{"formula": "Zn2SnO4 (dizinc stannate)", "sg": "P4122", "case": "As_Sn defect", "xc": "HSE06 + a hydrogenic model with r2SCAN's band mass", "remark": "the host's gap may be too narrow; this method missed its lab check", "transition level above valence band (+1/0) [eV]": 3.28, "transition level below conduction band (+1/0) [eV]": 0.03}
{"formula": "the reaction Rh(acac)(cod)* → Rh(cod)* + acac* on Rh(111) precovered with 23.5 B per nm²", "case": "1.57 nm² cell, acac: acetylacetonate, cod: 1,5-cyclooctadiene", "xc": "optB88-vdW//rev-vdW-DF2", "remark": "the same calculation in rev-vdW-DF2 missed its lab check on clean surfaces' barriers; the layer has a lower arrangement that the search missed; the barrier may be far too high, as the path may not begin at the reactant's lowest pose; the saddle has no imaginary mode on a rigid slab; the surface itself rearranges; the search may have missed a lower arrangement of the layer; DFT didn't follow the whole path; the saddle is mainly another motion than the bond's breaking", "energy of the transition state relative to the gas-phase reactant [eV]": -2.26}
{"formula": "V on Si's site near the interface of nitrided SiO2 on the polar faces of 4H-SiC", "case": "3.1 Å into the 4H-SiC from interface 1, the Si face, (0001), of 4H-SiC against nitrided SiO2", "xc": "r²SCAN", "remark": "one site in one model", "transition level above valence band of 4H-SiC (+1/0) [eV]": 0.72, "transition level above valence band of 4H-SiC (0/-1) [eV]": 1.49}
{"formula": "sapphire (aluminium oxide)", "case": "C_Al-La_Al complex, charge -2, spin 1/2, about C1 symmetry, nucleus: La with 10 O at 2.13 to 3.09 Å and 1 C at 2.78 Å, part of the defect, 2.78 Å from the atom with the most spin", "xc": "r2SCAN on HSE06 geometries", "net spin on the atom (in its Voronoi cell) [electrons]": 0.009}
{"formula": "third intermediate in the aqueous oxidation of the Ge-Si bond of GeH(OH)2-SiH3 (a cluster model of SiGe) by H2O2 with HF", "case": "3 further explicit waters, etchant at 1 mol/L, its parts already together, multistep oxidation; at this point: with the bond broken and nothing in its place", "xc": "ωB97M-V/SMD//B3LYP-D4", "intrinsic atomic orbital charge on the central Ge [e]": 0.54, "intrinsic atomic orbital charge on the leaving Si [e]": 1.07}
{"formula": "the reaction H2O2* → OOH* + H* on Ir(111) precovered with 1.9 (Cp) per nm²", "case": "1.61 nm² cell", "xc": "rev-vdW-DF2", "remark": "this method missed its lab check on clean surfaces' barriers; the layer has a lower arrangement that the search missed; the clean surface's cell may differ in width", "energy of the transition state less that on the clean surface, both relative to the gas [eV]": -0.18}
{"formula": "ruthenium (0001) after deposition of 15.9 O per nm² onto the bare surface", "case": "one impact of a neutral 25 eV Ar atom, normal incidence aimed 0.79 Å from O and 0.77 Å from Ru, the first 1.2 Å above the top and the second at the top, slab at 0 K, host's highest atom as depth zero with negative values above it", "xc": "r2SCAN molecular dynamics", "remark": "one trajectory, not a mean", "kinetic energy of the projectile (at 56.9 fs) [eV]": 2.97, "kinetic energy of the projectile (at 71.9 fs) [eV]": 3.67, "kinetic energy of the projectile (at 86.9 fs) [eV]": 3.86, "kinetic energy of the projectile (at 101.7 fs) [eV]": 3.86}
{"formula": "sphalerite (zinc(II) sulfide)", "case": "H_i-H_i complex, charge 0, D2d symmetry, atom: one of the defect's two H, with 1 H as neighbours", "xc": "r²SCAN", "on-site force constant (stiffest axis, with all other atoms held) [eV/Å²]": 34.4, "on-site force constant (middle axis, with all other atoms held) [eV/Å²]": 1.83, "on-site force constant (softest axis, with all other atoms held) [eV/Å²]": 0.55, "harmonic zero-point energy with H less that with D [meV]": 60}
{"formula": "elementary step CHCHCCCH* → C2H2* + CHCC* on CoSi2(110) with mixed Co/Si termination", "xc": "harmonic transition-state theory on optB88-vdW//rev-vdW-DF2", "remark": "the same calculation in rev-vdW-DF2 missed its lab check on barriers", "log10 of the backward rate constant in s⁻¹ (300 °C, per site at unit coverages)": 1.3}
{"formula": "monoclinic (P21/c) ZrO2 with La on 6.25% of the cation sites and compensating vacancies on 1.56% of the O sites", "case": "clamped to the polar phase's (001) plane at -3% biaxial strain, in its own lowest orientation, one quasi-random Zr30La2O63 cell", "xc": "r²SCAN", "remark": "not checked against measurements", "energy relative to the polar Pca21 film [meV per formula unit]": -13.0}
{"formula": "N-covered Si(100) at 3.4 N atoms/nm², starting from the clean p(2×2) buckled-dimer surface", "case": "A = 1.18 nm² per surface cell", "xc": "r2SCAN+rVV10", "remark": "a rebuilt layer, which a real surface needn't reach", "mean Bader charge before the modification (surface Si bonded to 1 N of the added atoms) [e]": 0.08, "mean Bader charge after the modification (surface Si bonded to 1 N of the added atoms) [e]": 0.73, "mean length of the intact back bonds to Si before the modification (surface Si bonded to 1 N of the added atoms) [Å]": 2.366, "mean length of the intact back bonds to Si after the modification (surface Si bonded to 1 N of the added atoms) [Å]": 2.379}
{"formula": "non-crystalline In-Ga oxide of metal composition In:Ga = 1:5", "case": "In atom (bonded to 5 O; to 6 O without the defect; 3.42 Å from the defect) at an O vacancy (charge 0; the missing O was bonded to 1 In and 2 Ga; nearest metals In at 1.4 Å, Ga at 1.5 Å, Ga at 2.5 Å, In at 3.4 Å and Ga at 3.6 Å)", "xc": "r²SCAN", "remark": "such values missed their lab check, which had only other elements; a learned potential made the glass", "quadrupole coupling C_Q of ¹¹⁵In [MHz]": 182, "field-gradient asymmetry η": 0.72}
{"formula": "wurtzite AlN", "sg": "P63mc", "case": "Si on Al's site next to Y on Al's site, charge -1, atom: N with 1 Si at 1.80 Å, 2 Al at 1.84 to 1.85 Å and 1 Y at 2.25 Å, 1.8 Å from the defect", "xc": "PBEsol ΔSCF on r2SCAN geometries", "remark": "such values missed their lab check", "core-level N 1s binding-energy shift (relative to the perfect crystal) [eV]": -1.03}
{"formula": "In-Ga-Zn oxide (amorphous, 5:1:6 metal atomic ratio)", "case": "In atom (with a share of the trapped electrons; neighbours O at 2.16, 2.23 and 2.29 Å; nearest metal Zn at 2.89 Å; 2.73 Å from the defect) at interstitial H (charge -1; as a hydroxyl; nearest metals Zn at 2.5 Å, Zn at 2.6 Å, Ga at 2.7 Å, In at 2.7 Å and In at 2.8 Å)", "xc": "r²SCAN", "remark": "not checked against measurements; a learned potential made the glass; it may ionize in a larger cell; metals trap two of the electrons, and in HSE06 such forms are almost never as stable as charge +1; includes a lasting rearrangement of the glass; without the cell's charged background, about 0.2 eV higher per unit of positive charge; with the core hole its sign may differ", "initial-state In 1s binding-energy shift (relative to its element's mean in the defect-free film) [eV]": 0.38, "initial-state In 1s binding-energy shift (relative to the same atom without the defect) [eV]": -0.22}
{"formula": "amorphous Ga2O3", "case": "Ga atom (bonded to 4 O at 1.84 to 1.87 Å) (the lower in coupling of 2 such), pristine, quenched model 5", "xc": "r²SCAN", "remark": "such values missed their lab check; a learned potential made the glass", "quadrupole coupling C_Q of ⁷¹Ga [MHz]": -13.1, "field-gradient asymmetry η": 0.49}
{"formula": "monoclinic HfO2", "sg": "P21/c", "case": "Al on Hf's site next to Si on Hf's site, charge 0, spin 1/2, about C1 symmetry, nucleus: Hf with 7 O at 2.02 to 2.29 Å, 2.15 Å from the atom with the most spin", "xc": "DD-PBE0 on HSE06 geometries", "remark": "a lower, rearranged state exists", "net spin on the atom (in its Voronoi cell) [electrons]": -0.003}
{"formula": "splitting of chemisorbed PF2 into adsorbed PF and a fluorine adatom on Al-terminated NiAl(100)", "xc": "harmonic transition-state theory on r2SCAN+rVV10//rev-vdW-DF2", "remark": "the same calculation in rev-vdW-DF2 missed its lab check on barriers; further bonds break past the saddle", "log10 of the backward rate constant in s⁻¹ (300 °C, per site at unit coverages)": 1.0}
{"formula": "a-SrTiO3", "case": "reaction Ti-O + HCl → Ti-Cl + H-O of one molecule with one Ti-O bond, for cleavage of one typical 1.83 Å bond between the Ti under attack (bound to 5 O) and the departing O (bound to 2 Ti and 2 Sr, at 90°, 94° and 129° to that bond)", "xc": "PBE0-D3(BJ) on r2SCAN+rVV10 geometries", "remark": "a learned potential made the glass", "theoretical gap of the cell at Γ (before the molecule comes) [eV]": 5.65}
{"formula": "Si0.5Ge0.5(100)-(2×1), with one Cl on each dimer atom", "case": "etch step (*GeCl)(*Si)2SiCl + HCl(g) → (*GeCl)(*Si)SiCl2 + *SiH (HCl breaking the Si-Si back bond), at the Si that starts bonded to Cl at 2.05, Si at 2.34, Si at 2.36 and Ge at 2.47 Å, whose 2.36 Å bond breaks, 1.22 nm² cell", "xc": "transition-state theory on HSE06-D3(BJ)//r2SCAN+rVV10 with a ωB97M-V cluster correction", "remark": "r2SCAN+rVV10 missed its lab check on barriers; one random arrangement of the alloy", "log10 of the rate of crossing the barrier in s⁻¹ (from the gas at 1 Torr, per free site, 25 °C)": -24.8, "log10 of the rate of crossing the barrier in s⁻¹ (from the gas at 1 Torr, per free site, 250 °C)": -12.9, "log10 of the rate of crossing the barrier in s⁻¹ (from the gas at 1 Torr, per free site, 600 °C)": -6.5, "log10 of the rate constant of crossing the barrier in s⁻¹ (from the adsorbed state, 25 °C)": -18.4}
{"formula": "V_O near the Al2O3/GaAs(001) interface (As-terminated GaAs)", "case": "2.5 Å into the amorphous Al2O3 from interface 1, the upper As-terminated (001) face of GaAs against Al2O3, total charge +1, reaction: H in the O vacancy → the vacancy + H on a nearby anion", "xc": "HSE06 + transition-state theory with a kT/h prefactor", "remark": "one path at one site in one model; not checked against measurements", "log10 of the zero-point-corrected forward rate per second (at 125 °C)": -13.1, "log10 of the zero-point-corrected forward rate per second (at 400 °C)": -2.2}
{"formula": "H-passivated Ge(110) slab, one H per top Ge atom, with 2.9 HCl per square nanometre adsorbed on it", "case": "removal of one surface atom as GeHCl2(g), A = 1.36 nm² per surface cell", "xc": "HSE06//r2SCAN+rVV10", "remark": "not checked against measurements; a rebuilt layer, which a real surface needn't reach; an upper bound", "removal energy (at the easiest site found, with any ligands taken from the surface) [eV]": 2.45}
{"formula": "amorphous In-Ga-Zn oxide (In:Ga:Zn = 3:2:1)", "case": "O atom (bonded to 3 Ga; 2.62 Å from the defect) at an O vacancy holding two H (charge 0; as two H on metals; the missing O was bonded to 2 In and 1 Ga; nearest metals Ga at 2.0 Å, In at 2.0 Å, In at 2.2 Å, Ga at 3.2 Å and Ga at 3.4 Å)", "xc": "LAK on r2SCAN geometries", "remark": "such values missed their lab check; a learned potential made the glass", "quadrupole coupling C_Q of ¹⁷O [MHz]": 4.05}
{"formula": "Bi3SbTe6", "sg": "R-3m", "case": "Ru_i defect, ordered phase of the alloy", "xc": "HSE06", "distance from the Ru atom to its nearest neighbour, Te (charge +2) [Å]": 2.74, "distance from the Ru atom to its nearest neighbour, Te (charge +1) [Å]": 2.76, "distance from the Ru atom to its nearest neighbour, Sb (charge 0) [Å]": 2.72}
{"formula": "the aqueous oxidation of the Ge-H bond of GeH3-H by H2O2 with F⁻", "case": "3 further explicit waters, etchant at 1 mol/L, its parts already together, one-step oxidation", "xc": "ωB97M-V/C-PCM//B3LYP-D4", "remark": "this method missed its lab check; the change with temperature is unreliable; probably too high, as this functional overestimates saddles with a long O-O bond; ωB97M-V's barriers for Ge and SiGe are far above those from measured etch rates", "log10 of the Eyring rate per bond in s⁻¹ (80 °C, 1 mol/L of preassociated etchant)": -14.3}